Simulation summary

## monoclinic Sc2ZnSnN4 (Pm, monoclinic), neutral V(Sn) defect, 32-atom cell
WC results
remark: doubtful: the moment doesn't fit the electron count, so bands are partly filled on this k-mesh
net spin moment of the cell: 2.667 μB
largest spin moment on one atom: 0.418 μB

## triclinic MnHgC4N4S4 (P1, triclinic), neutral C(N) defect, 28-atom cell
r²SCAN results
net spin moment of the cell: 9 μB
largest spin moment on one atom: 4.123 μB